DFT results

1. CdGeN2 (P3m1), (11-20) surface, 6.6 Å film: DFT-PBEsol E_vac − E_CBM 4.99 eV
2. As2 Co2 Th1 (#129), (100) facet, 8.3 Å thick film: DFT-PBEsol work function φ 4.06 eV
3. As2 Cs1 Fe2 (#139): DFT-PBEsol mean density of states in a window of roughly ±0.2 eV centred on EF 0.844 states/eV per atom, near-EF spin polarization -65.46 %, highest spin moment of any atom 0.859 μB
4. P1 Sb1 (#39): PBE+D3(BJ) (remark: doubtful) mean density of states in a window of roughly ±0.2 eV centred on EF 0.092 states/eV per atom
5. Ge1 O4 Si1 (#4), neutral Si vacancy, simulation box of 24 atoms: DFT-PBEsol total spin magnetic moment of the cell 4 μB
6. B2 Li4 Pd3 Pt3 (#4), neutral B vacancy (site 1 of 2), 24-atom supercell, elemental reference states: DFT (LDA) (remark: doubtful: it includes the strain energy of another functional's geometry) E_form 1.31 eV
7. WSiC2 (P3m1), neutral C-on-W antisite (site 2 of 2), 32-atom cell, from the pure elements: vdW-DF-cx (remark: doubtful: it includes the strain energy of another functional's geometry) E_form 1.66 eV
8. cubic CdS (#216), (110) facet, 6.2 Å thick film: DFT-PBEsol mean nearest-neighbour distance 2.468 Å, height difference between the highest and lowest nuclei in the film 4.390 Å, smallest interatomic separation 2.445 Å